DFT results

With vdW-DF3-opt1, we obtain for trigonal W3CrCN3 in P3m1 an electronic density of states near the Fermi level (within about 0.4 eV) of 0.524 states/eV per atom.

Calculations on a neutral missing platinum atom (v_Pt) (site 2 of 3) in tetragonal Ca2Pt4Ga3Al in P-4m2 (supercell of 30 atoms) with DFT-HSE06 yield an electronic density of states near the Fermi level (within about 0.4 eV) of 0.373 states/eV per atom.

Calculations on a neutral missing nickel atom (v_Ni) in orthorhombic Mo2RhNi in Pmmm (supercell of 32 atoms) with DFT-PBEsol yield an electronic density of states near the Fermi level (within about 0.4 eV) of 0.780 states/eV per atom.

Calculations on Li2MnZrSe4 in P2/m with vdW-DF2 (remark: not the ground state) yield an electronic density of states near the Fermi level (within about 0.4 eV) of 0.180 states/eV per atom, a spin polarisation of the electronic states near the Fermi level of 47.58 % and a largest atomic spin magnetic moment of 4.323 μ_B.

With DFT-HSE06, we obtain for indium at the tin position (In_Sn) in tetragonal SrLa2Sn2 in P4/mbm (1 of 12 replaced) an electronic density of states near the Fermi level (within about 0.4 eV) of 0.611 states/eV per atom.

Calculations on C substituting for B in LuFe4B in P6/mmm (1 in 6) with DFT-r2SCAN yield an electronic density of states near the Fermi level (within about 0.4 eV) of 0.491 states/eV per atom, a spin polarisation of the electronic states near the Fermi level of -28.34 %, a M_tot per cell of 50.72 μ_B and a largest atomic spin magnetic moment of 2.804 μ_B.

With DFT-PBEsol, we obtain for NbV2C2 in R-3m an electronic density of states near the Fermi level (within about 0.4 eV) of 0.538 states/eV per atom.

Calculations on Hf2V2C3N in C2/m with DFT-HSE06 yield an electronic density of states near the Fermi level (within about 0.4 eV) of 0.220 states/eV per atom.

Calculations on orthorhombic CoNiSi in Pnma with DFT-HSE06 yield an electronic density of states near the Fermi level (within about 0.4 eV) of 0.532 states/eV per atom.

With DFT-r2SCAN, we obtain for triclinic Pd4PtNiGe3 in P1 an electronic density of states near the Fermi level (within about 0.4 eV) of 0.254 states/eV per atom.

With DFT-PBEsol, we obtain for orthorhombic Mg7AlPt4 in Imma (dopants far apart) an electronic density of states near the Fermi level (within about 0.4 eV) of 0.331 states/eV per atom.

Calculations on copper at the silver position (Cu_Ag) in tetragonal SrAg2Si2 in I4/mmm (25% Cu substitution) with DFT-PBEsol yield an electronic density of states near the Fermi level (within about 0.4 eV) of 0.321 states/eV per atom.

With DFT (LDA), we obtain for In substituting for Sn (6-fold site) in YV6Sn6 in P6/mmm (5.56% In) an electronic density of states near the Fermi level (within about 0.4 eV) of 0.637 states/eV per atom.

With DFT-r2SCAN, we obtain for a neutral Ge interstitial in Sc4InGeC2 in P-6m2 (32-atom cell) an electronic density of states near the Fermi level (within about 0.4 eV) of 0.318 states/eV per atom.

Calculations on monoclinic Rh5Pt7 in C2/m with DFT-r2SCAN yield an electronic density of states near the Fermi level (within about 0.4 eV) of 1.535 states/eV per atom.

Calculations on HfAl2Ga in F222 with LAK yield an electronic density of states near the Fermi level (within about 0.4 eV) of 0.294 states/eV per atom.